{"compound": "monoclinic HfO2", "space_group": "P21/c", "system": "interstitial Mo, charge +2, spin 1, about Ci symmetry, nucleus: O with 1 Mo at 2.08 Å and 3 Hf at 2.10 to 2.22 Å, 2.08 Å from the atom with the most spin, mean of 2 alike", "method": "HSE06", "remark": "the ground state is unsure", "isotropic hyperfine interaction with the oxygen-17 nucleus [MHz]": -1.01, "¹⁷O axial hyperfine parameter b with A∥ = a + 2b [MHz]": -3.49, "¹⁷O quadrupolar coupling constant CQ [MHz]": -1.75, "EFG asymmetry parameter η": 0.53, "spin density integrated over the atom's Voronoi cell [electrons]": 0.062, "atomic p spin population ρp (PAW sphere) [electrons]": 0.025}
{"compound": "α-quartz silica", "space_group": "P3_221", "system": "V_{O}-C_{Si}, charge +1, spin 1/2, about C1 symmetry, nucleus: O with 1 C at 1.27 Å and 1 Si at 1.70 Å, 3.95 Å from the atom with the most spin", "method": "PBEsol on HSE06 geometries", "remark": "this charge is never the stable one", "isotropic hyperfine interaction with the oxygen-17 nucleus [MHz]": -5.03, "¹⁷O axial hyperfine parameter b with A∥ = a + 2b [MHz]": -0.86, "¹⁷O quadrupolar coupling constant CQ [MHz]": -9.27, "spin density integrated over the atom's Voronoi cell [electrons]": 0.017}
{"compound": "alpha-alumina", "system": "point defect O_{i}, charge -1, spin 1/2, about C2 symmetry, nucleus: O with 3 Al at 1.84 to 1.99 Å and 1 O at 1.86 Å, part of the defect and with the most spin, mean of 2 alike", "method": "r2SCAN on HSE06 geometries", "remark": "this charge is never the stable one; in a test radical the isotropic part was over 25% off the all-electron value", "isotropic hyperfine interaction with the oxygen-17 nucleus [MHz]": -84.7, "¹⁷O axial hyperfine parameter b with A∥ = a + 2b [MHz]": -82.6}
{"compound": "wurtzite zinc oxide", "system": "V_{Zn}-F_{O}, charge +1, spin 1, about Cs symmetry, nucleus: O with 3 Zn at 1.90 Å, 3.43 Å from the atom with the most spin", "method": "PBEsol on HSE06 geometries", "isotropic hyperfine interaction with the oxygen-17 nucleus [MHz]": -4.03, "¹⁷O axial hyperfine parameter b with A∥ = a + 2b [MHz]": -6.77, "¹⁷O quadrupolar coupling constant CQ [MHz]": 2.47, "spin density integrated over the atom's Voronoi cell [electrons]": 0.116}